amorphous Al52Si24Ta24 oxide | HSE06 (remark: a learned potential made the glass) | calculated Eg including tail states 5.077 eV
amorphous Si₃₂.₂La₄.₈O₄₆N₁₇ | HSE06 (remark: a learned potential made the glass) | calculated Eg including tail states 4.871 eV
amorphous Si₃₁.₆Al₂O₆₆.₃ | HSE06 (remark: a learned potential made the glass) | calculated Eg including tail states 6.253 eV
amorphous Si₂₂.₂Al₁₅.₄O₅₁.₇N₁₀.₆ | r²SCAN (remark: a learned potential made the glass) | calculated Eg including tail states 3.657 eV
a-Si$_{0.52}$La$_{0.35}$Y$_{0.13}$O$_{1.61}$N$_{0.1}$ | r²SCAN (remark: a learned potential made the glass) | calculated Eg including tail states 4.021 eV
amorphous Si57Al38Ti5 oxide | HSE06 (remark: a learned potential made the glass) | calculated Eg including tail states 4.918 eV
amorphous Si61Mg29Ti10 oxynitride with 31% N | HSE06 (remark: a learned potential made the glass) | calculated Eg including tail states 3.456 eV
amorphous Mg₁₇.₈Si₁₅.₄Al₇.₃O₅₉.₅ | HSE06 (remark: a learned potential made the glass) | calculated Eg including tail states 5.274 eV
amorphous Si56Al25Ta19 oxynitride with 29% N | HSE06 (remark: a learned potential made the glass) | calculated Eg including tail states 3.816 eV
amorphous Si₁₆.₈Y₁₃.₆Al₄La₂.₂O₆₃.₄ | r²SCAN (remark: a learned potential made the glass) | calculated Eg including tail states 4.569 eV
amorphous Si₁₅.₂La₁₃.₃Mg₁₀.₅O₆₀.₉ | HSE06 (remark: a learned potential made the glass) | calculated Eg including tail states 5.489 eV
amorphous Si₃₀.₅Al₅.₈O₅₁.₆N₁₂.₁ | HSE06 (remark: a learned potential made the glass) | calculated Eg including tail states 5.065 eV